interstitial O at the asymmetric 35.4° grain boundary (1 -4 1)/(-11 -4 5) (Σ27) in bcc Mo, site ranked 83 of 87 from the most stable by a learned potential, 0.79 solute atoms per nm² by RPBE (remark: not checked against measurements; it moved off that site as it relaxed) -> segregation energy from its most stable site in bulk Mo (negative if bound) -0.86 eV